At the LDA level, the (11-20) face of dibarium nitride (Ba<sub>2</sub>N) (R-3m, rhombohedral) (thickness t = 7.9 Å) (remark: doubtful) shows a density of states within about 0.2 eV of the Fermi energy of 0.192 states/eV per atom.
At the PBE+D3(BJ) level, a two-dimensional (2D) nanosheet of HfSeTe (P3m1, trigonal) (N = 2 layers) shows an electron work function of 4.86 eV.
According to SevenNet-l3i5+D3(BJ) (machine-learned potential), a neutral F vacancy in LiPF6 (R-3) (under +3% of biaxial strain in the (0001) plane (on the ordered crystal's own axes), 32-atom cell, from the pure elements) has an energy of formation of 4.07 eV.
According to r²SCAN, TiHf<sub>2</sub>NbC<sub>4</sub> (P-1, triclinic) has a density of states within about 0.4 eV of the Fermi energy of 0.212 states/eV per atom.
At the SevenNet-0 (machine-learned potential) level, a neutral nitrogen vacancy in TiHf<sub>3</sub>C<sub>3</sub>N (R3m, rhombohedral) (32-atom supercell, elemental reference states) shows an energy of formation of 3.44 eV.
At the r²SCAN level, a vanadium-for-molybdenum substitution (site 4 of 4) in Mo<sub>4</sub>S<sub>5</sub>Te<sub>3</sub> (P3m1, trigonal) (sublattice concentration 1/16) (remark: doubtful: the moment doesn't fit the electron count, so bands are partly filled on this k-mesh) shows a total spin magnetic moment of the cell of 0.732 Bohr magnetons and a largest local spin magnetic moment μ<sub>spin</sub> of 0.824 Bohr magnetons.
At the GGA-PBEsol level, a zinc-for-gallium substitution (site 1 of 2) in In<sub>2</sub>GaP<sub>3</sub> (P3m1, trigonal) (sublattice concentration 1/6) shows a lattice constant a of 4.046 Å, a c-axis length of 19.86 Å, an average bond length at the dopant site (4 nearest neighbors) of 2.406 Å and an atomic volume change ΔΩ/Ω<sub>0</sub> of -0.349 %.
According to GGA-PBEsol, a lutetium-for-zirconium substitution (8-fold site) in HfZr<sub>2</sub>TiO<sub>8</sub> (I-4, tetragonal) (25% Lu substitution) has a lattice constant a of 5.040 Å, a c-axis length of 10.41 Å, an average bond length at the dopant site (8 nearest neighbors) of 2.283 Å and an atomic volume change ΔΩ/Ω<sub>0</sub> of 1.700 %.
At the HSEsol level, a phosphorus-for-selenium substitution in Mg<sub>2</sub>SSe (P3m1, trigonal) (sublattice concentration 1/9) shows a computed max. energy gap near E<sub>F</sub> of 2.146 eV, a computed highest occupied to lowest unoccupied eigenvalue gap of 0.939 eV, a total spin magnetic moment of the cell of 1 Bohr magnetons and a largest local spin magnetic moment μ<sub>spin</sub> of 0.301 Bohr magnetons.
According to SevenNet-0 (machine-learned potential), the (111) surface of SrBi3 (Pm-3m) (14.4 Å film) has an E<sub>surf</sub> of 0.21 J m⁻².
At the r²SCAN level, Zn<sub>2</sub>SO (P4/mmm, tetragonal) shows a computed E<sub>g</sub> (direct) of 1.767 eV.
At the GGA-PBE level, the (11-20) surface of SnSiC2 (P3m1) (8.4 Å film) shows a computed E<sub>gap</sub> of 0.30 eV.